Simulation summary

| crystal | theory | remark | Mo–C distance in the transition state, breaking bond [Å] | Bader charge on the adsorbate in the transition state (net) [e] | ZPE difference between transition state and initial state [eV] |
|---|---|---|---|---|---|
| the reaction Mo(CH2CCH2)* → Mo* + CH2CCH2* on Mo(111) | rev-vdW-DF2 | the saddle has no imaginary mode on a rigid slab | 2.92 | -1.10 | -0.04 |